Computed values

BaCaPd₂O₅ in R3, no. 146
functional: r2SCAN meta-GGA
heat of formation: -1.68 eV atom⁻¹

Ti₂SiS₅ in C2/m, no. 12
functional: r2SCAN+rVV10
crystallographic density Dx: 3.10 g/cm³
energy relative to competing phases: 38 meV/atom
atomisation energy per atom: 5.04 eV atom⁻¹
electronic DOS g(EF): 0.23 per eV per atom

PbRuTeO₆ in P3̄1c, no. 163
functional: r2SCAN+rVV10
largest atomic magnetic moment: 1.12 Bohr magnetons
μ_0M_s: 0.00 T
energy of the lowest non-ferromagnetic order relative to the ferromagnetic state: -12 meV per magnetic atom

AlCrGeSe₅ in Pnma, no. 62
functional: r2SCAN+rVV10
calculated smallest direct gap: 0.58 eV

SrInRhO4 in P63mc
functional: r2SCAN meta-GGA
calculated smallest direct gap: 0.95 eV

NiTh₄N₃(101) slab in Cmcm, no. 63, non-spin-polarized
functional: r2SCAN meta-GGA
E_vac − EF: 2.60 eV

PbSn₃Se₄ in Pm3̄m, no. 221
functional: r2SCAN+rVV10
net magnetization: 0.00 μB/atom

Si₂Sb₂Te in P2/c, no. 13
functional: r2SCAN+rVV10
heat of formation: -0.01 eV atom⁻¹

Co2Sb2Se5 in Pmc21
functional: r2SCAN+rVV10
heat of formation: -0.21 eV atom⁻¹

Mo₉Si in P2₁/c, no. 14
functional: r2SCAN meta-GGA
crystallographic density Dx: 9.69 g/cm³
energy relative to competing phases: 67 meV/atom
atomisation energy per atom: 5.60 eV atom⁻¹
electronic DOS g(EF): 0.46 per eV per atom

BeMnF₆ in Cc, no. 9
functional: r2SCAN meta-GGA
remark: the magnetic order is undecided
energy of the lowest non-ferromagnetic order relative to the ferromagnetic state: 0.0 meV per magnetic atom

Sc₂Ta₂N in P1̄, no. 2
functional: r2SCAN meta-GGA
remark: the magnetic order is undecided
largest atomic magnetic moment: 0.14 Bohr magnetons
μ_0M_s: 0.02 T
magnitude of the spin polarization at the Fermi level: 2 %
energy of the lowest non-ferromagnetic order relative to the ferromagnetic state: 3 meV per magnetic atom

Mg2V3S5 in P-6m2
functional: r2SCAN meta-GGA
largest atomic magnetic moment: 2.31 Bohr magnetons
μ_0M_s: 0.00 T
energy of the lowest non-ferromagnetic order relative to the ferromagnetic state: -295 meV per magnetic atom

LiCo₂Si(331) slab in Fm3̄m, no. 225, non-spin-polarized
functional: r2SCAN meta-GGA
γ_surf: 2.36 J m-2

CrRu₄Ga₂Al in I4/mmm, no. 139
functional: r2SCAN meta-GGA
incompressibility: 213 GPa

Hf₂S₅ in P1̄, no. 2
functional: r2SCAN+rVV10
calculated smallest direct gap: 1.70 eV

LaCu₂Au₄ in Pnma, no. 62
functional: r2SCAN meta-GGA
crystallographic density Dx: 13.64 g/cm³
energy relative to competing phases: 18 meV/atom
atomisation energy per atom: 4.09 eV atom⁻¹
electronic DOS g(EF): 0.41 per eV per atom

Y₂ZnRuO₆ in P2₁2₁2₁, no. 19
functional: r2SCAN meta-GGA
crystallographic density Dx: 5.88 g/cm³
atomisation energy per atom: 5.91 eV atom⁻¹

ZrRh2Pt in P4/mmm, (212) surface
functional: r2SCAN meta-GGA
γ_surf: 2.47 J m-2

SrVO3 in R-3m, double counting: following, bands: r2scan, kelvin: 600
functional: r2SCAN+DMFT at 600 K
share of the density of states projected onto magnetic ions at the poorer gap edge in dynamical mean-field theory (0 if there is no gap or a wide band sets it): 0.00 %

LaAu₂Sb₂ in P4/nmm, no. 129
functional: r2SCAN+rVV10
net magnetization: 0.00 μB/atom

BaTiP2 in Cmme
functional: r2SCAN meta-GGA
heat of formation: -1.11 eV atom⁻¹

NiGe₄ in P1̄, no. 2
functional: r2SCAN meta-GGA
atomic volume: 18.9 Å³/atom

Ca3HfO5 in P-1, no spin
functional: r2SCAN meta-GGA
atomic volume: 14.2 Å³/atom